With rev-vdW-DF2, we obtain for surface-bound AlCl on the (0001) facet of ruthenium (1.02 nm² surface supercell) (remark: at best metastable in rev-vdW-DF2; a forced packing, past saturation) a surface work function at 13.8 adsorbates/nm² of 4.81 eV.

Calculations on surface-bound CH on the (321) facet of molybdenum (1.11 nm² surface supercell) with rev-vdW-DF2 yield a surface work function at 0.9 adsorbates/nm² of 4.38 eV, a mean Bader charge per adsorbate at 0.9 per nm² of -1.01 e, a surface work function at 3.6 adsorbates/nm² of 4.21 eV, a mean Bader charge per adsorbate at 3.6 per nm² of -1.00 e, a surface work function at 5.4 adsorbates/nm² of 4.09 eV and a mean Bader charge per adsorbate at 5.4 per nm² of -1.02 e.